formula & system & method & remark & result \\
\hline
bare Rh(111) surface & ordered monolayer of the carboxylic acid C5H10O2 (R-COOH → RCOO* + ½ H2, R = butyl) & r²SCAN+rVV10 on rev-vdW-DF2 geometries & not checked against measurements; a small difference, which magnifies errors & reaction energy per added molecule (on going from 4.02 to 4.60 per nm², negative if favourable) -1.5 eV; reaction energy per added molecule (on going from 4.60 to 5.36 per nm², negative if favourable) -1.0 eV \\
clean NiAl(110) surface & ordered monolayer of the phosphonic acid C18H39O3P (R-PO(OH)2 → RPO3H* + ½ H2, R = octadecyl) & r²SCAN+rVV10 on rev-vdW-DF2 geometries & not checked against measurements; a small difference, which magnifies errors & reaction energy per added molecule (on going from 3.46 to 4.33 per nm², negative if favourable) -4.3 eV \\
bare SnO$_2$(110) in the rutile structure & ordered monolayer of the sulfonic acid C8H18O3S (R-SO3H → RSO3* + H*, R = octyl, H* on a surface anion) & BEEF-vdW on rev-vdW-DF2 geometries & not checked against measurements; sensitive to the slab's thickness; a small difference, which magnifies errors & reaction energy per added molecule (on going from 2.33 to 3.11 per nm², negative if favourable) -1.5 eV \\
bare Mo(110) surface & ordered monolayer of the carboxylic acid C13H10O2 (R-COOH → RCOO* + ½ H2, R = biphenyl-4-yl) & rev-vdW-DF2 & not checked against measurements; a small difference, which magnifies errors; at one density or more, a carboxylate has bent over, and binds through its carbon too & reaction energy per added molecule (on going from 3.58 to 4.09 per nm², negative if favourable) -2.2 eV \\
clean RuAl(110) surface & ordered monolayer of the sulfonic acid C8H18O3S (R-SO3H → RSO3* + ½ H2, R = octyl) & rev-vdW-DF2 & not checked against measurements; r2SCAN+rVV10's magnetism here may be an artefact; a small difference, which magnifies errors & reaction energy per added molecule (on going from 3.19 to 3.99 per nm², negative if favourable) -2.5 eV \\
clean MgO(100) surface & ordered monolayer of the phosphonic acid C6H7O3P (R-PO(OH)2 → RPO3H* + H*, R = phenyl, H* on a surface anion) & optB88-vdW on rev-vdW-DF2 geometries & not checked against measurements; a small difference, which magnifies errors; at one density or more, protons moved, so the layer isn't quite the equation's product; at one density or more, the molecules pull a cation off the surface, and may etch it & reaction energy per added molecule (on going from 3.25 to 3.79 per nm², negative if favourable) -5.2 eV; reaction energy per added molecule (on going from 3.79 to 4.55 per nm², negative if favourable) -3.6 eV \\
bare TiO$_2$(110) in the rutile structure & ordered monolayer of the carboxylic acid C7HF5O2 (R-COOH → RCOO* + H*, R = pentafluorophenyl, H* on a surface anion) & rev-vdW-DF2 & not checked against measurements; sensitive to the slab's thickness; a small difference, which magnifies errors & reaction energy per added molecule (on going from 2.09 to 2.61 per nm², negative if favourable) -1.9 eV; reaction energy per added molecule (on going from 2.61 to 3.49 per nm², negative if favourable) -1.8 eV \\
clean RuO$_2$(110) surface & ordered monolayer of the thiol C18H38S (R-SH → RS* + H*, R = octadecyl, H* on a surface anion) & optB88-vdW on rev-vdW-DF2 geometries & not checked against measurements; r2SCAN+rVV10's magnetism here may be an artefact; a small difference, which magnifies errors; at one density or more, without spin, though the layer may be magnetic & reaction energy per added molecule (on going from 2.55 to 3.40 per nm², negative if favourable) -3.3 eV; reaction energy per added molecule (on going from 3.40 to 5.10 per nm², negative if favourable) -3.3 eV \\